DFT results

PBEsol run on Mg3NiO4 (space group Cmmm), neutral Mg vacancy (site 1 of 2), 32-atom cell finished: total spin moment per cell = 6 Bohr magnetons, maximum atom-resolved spin moment = 1.269 Bohr magnetons
PBEsol run on CsSiTe3 (space group Cc), P substituting for Si (site 1 of 2), 1 in 8 (remark: doubtful) finished: total spin moment per cell = 0.329 Bohr magnetons, maximum atom-resolved spin moment = 0.045 Bohr magnetons
r2SCAN+rVV10 run on Mg3MnO4 (space group Cmmm, orthorhombic), aluminum replacing manganese (Al_Mn), 1 out of 8 (remark: doubtful: the moment doesn't fit the electron count, so bands are partly filled on this k-mesh) finished: total spin moment per cell = 5.349 Bohr magnetons, maximum atom-resolved spin moment = 4.323 Bohr magnetons
rVV10 run on BrCl3Ta (space group Immm, orthorhombic), neutral vacant chlorine site (Va_Cl) (1-fold site), 30 atoms per supercell finished: total spin moment per cell = 1 Bohr magnetons, maximum atom-resolved spin moment = 0.241 Bohr magnetons
r2SCAN run on kesterite Cu2ZnGeS4 (space group I-4), Ti substituting for Zn, 1 in 4 finished: total spin moment per cell = 2 Bohr magnetons, maximum atom-resolved spin moment = 1.292 Bohr magnetons
BEEF-vdW run on ε-FeSi (space group P213), In substituting for Fe, 1 in 16 (remark: doubtful: the moment doesn't fit the electron count, so bands are partly filled on this k-mesh) finished: total spin moment per cell = 1.947 Bohr magnetons, maximum atom-resolved spin moment = 0.347 Bohr magnetons
LDA run on Ag3O8PdSc3 (space group C2/m, monoclinic), neutral vacant scandium site (Va_Sc) (site 1 of 2), 30 atoms per supercell (remark: doubtful: the moment doesn't fit the electron count, so bands are partly filled on this k-mesh) finished: total spin moment per cell = 0.882 Bohr magnetons, maximum atom-resolved spin moment = 0.109 Bohr magnetons
r2SCANh run on TlSe-type In0.5Ga0.5Te, phosphorus replacing indium (P_In), 1 out of 8 finished: total spin moment per cell = 2 Bohr magnetons, maximum atom-resolved spin moment = 0.741 Bohr magnetons
SOGGA run on phenacite-type Ge3N4, lithium replacing germanium (Li_Ge), 1 out of 18 finished: total spin moment per cell = 2.999 Bohr magnetons, maximum atom-resolved spin moment = 0.481 Bohr magnetons
r2SCAN+rVV10 run on BiInMn2O6 (space group R3), Sn substituting for Bi, 1 in 4 finished: total spin moment per cell = 33 Bohr magnetons, maximum atom-resolved spin moment = 3.986 Bohr magnetons
r2SCAN run on inverse spinel NiFe2O4 (space group Imma), Ga substituting for Ni, 1 in 4 finished: total spin moment per cell = 45 Bohr magnetons, maximum atom-resolved spin moment = 4.000 Bohr magnetons
r2SCAN+rVV10 run on BC4CuN4 (space group P-43m, cubic), aluminum replacing nitrogen (Al_N), 1 out of 16 finished: total spin moment per cell = 2 Bohr magnetons, maximum atom-resolved spin moment = 0.777 Bohr magnetons
PBEsol run on 413 MAX phase AlN3Ti4, boron replacing nitrogen (B_N) (site 2 of 2), with 4.17% boron (remark: doubtful: the moment doesn't fit the electron count, so bands are partly filled on this k-mesh) finished: total spin moment per cell = 0.929 Bohr magnetons, maximum atom-resolved spin moment = 0.047 Bohr magnetons
PBEsol run on CMgN2 (space group P63/mmc, hexagonal), boron replacing carbon (B_C), with 25% boron (remark: doubtful) finished: total spin moment per cell = 0.302 Bohr magnetons, maximum atom-resolved spin moment = 0.084 Bohr magnetons
r2SCAN+rVV10 run on BeN2OSr3 (space group P4/mmm, tetragonal), gallium replacing beryllium (Ga_Be), 1 out of 4 finished: total spin moment per cell = 0.926 Bohr magnetons, maximum atom-resolved spin moment = 0.029 Bohr magnetons
r2SCAN run on ordered Mg0.5Cd0.5Se (space group P-4m2, tetragonal), antimony replacing selenium (Sb_Se), 1 out of 16 finished: total spin moment per cell = 1 Bohr magnetons, maximum atom-resolved spin moment = 0.342 Bohr magnetons
r2SCAN+rVV10 run on D03 Fe3Ga (space group Fm-3m, cubic), arsenic replacing iron (As_Fe) (next to 4 Fe and 4 Ga), 1 out of 24 (remark: doubtful) finished: total spin moment per cell = 58.39 Bohr magnetons
HLE16 run on Cl6KRb2Rh (space group P-3m1, trigonal), neutral hydrogen at an interstitial site (H_i), 30 atoms per supercell finished: total spin moment per cell = 1 Bohr magnetons, maximum atom-resolved spin moment = 0.802 Bohr magnetons
HSEsol run on pyrochlore Eu2Hf2O7, neutral vacant oxygen site (Va_O) (next to 2 Hf), 44 atoms per supercell finished: total spin moment per cell = 50 Bohr magnetons, maximum atom-resolved spin moment = 6.229 Bohr magnetons
r2SCAN run on Al7P3As4 (space group P1), neutral Al vacancy (site 6 of 7), 28-atom cell (remark: doubtful: the moment doesn't fit the electron count, so bands are partly filled on this k-mesh) finished: total spin moment per cell = 2.331 Bohr magnetons, maximum atom-resolved spin moment = 0.321 Bohr magnetons
LDA run on Ga4B3P7 (space group Cm), neutral P vacancy (site 2 of 7), 42-atom cell (remark: doubtful: the moment doesn't fit the electron count, so bands are partly filled on this k-mesh) finished: total spin moment per cell = 0.643 Bohr magnetons, maximum atom-resolved spin moment = 0.056 Bohr magnetons
PBEsol run on Ag2Li2S4Ti (space group I-42m, tetragonal), antimony replacing titanium (Sb_Ti), 1 out of 4 finished: total spin moment per cell = 1 Bohr magnetons, maximum atom-resolved spin moment = 0.149 Bohr magnetons
r2SCAN run on triclinic BiNbO4, platinum replacing bismuth (Pt_Bi) (7-fold site), with 25% platinum finished: total spin moment per cell = 1 Bohr magnetons, maximum atom-resolved spin moment = 0.443 Bohr magnetons
MVS run on stannite-type CdCu2SiTe4, iron replacing copper (Fe_Cu), 1 out of 8 finished: total spin moment per cell = 3.012 Bohr magnetons, maximum atom-resolved spin moment = 2.985 Bohr magnetons